Computed values

r²SCAN gives the (010) surface of Sc5S6 (C2/m) (5.4 Å film) a work function of 3.42 eV.
MVS gives a nanosheet of TeSe₂ (C2/m) (2L) an ionization energy of 5.44 eV.
HISS+SOC predicts that the (11-20) surface of Y3Sb2Se (P-3m1) (8.5 Å film) (remark: doubtful: it includes the strain energy of another functional's geometry) has a surface energy of 1.06 J/m².
TASK gives O-site H (4-fold site) in polar orthorhombic zirconium(IV) oxide (6.25% H doping) a calculated widest gap near the Fermi level of 3.720 eV and a calculated gap between filled and empty levels of 0.698 eV. As measured, undoped ZrO2 (phase not stated) has a band gap of 5.7 eV (approximate).
HSE predicts that Fe₄CoAl (P4/mmm) has a magnetic moment of 2.15 μB per atom.
HSE predicts that Cd substituting for Zn in Y5AgZn2 (Fmmm) (1 in 8) has a density of states within about 0.4 eV of the Fermi level of 0.830 states/eV per atom.
GGA-PBEsol gives a CsCNSe(010) slab (Pnma) (15.9-Å-thick slab) an ionization energy of 5.14 eV.
GGA-PBEsol gives PdAu₂Sn₂Sb₂ (C2/m) an elastic Debye temperature of 198.3 K.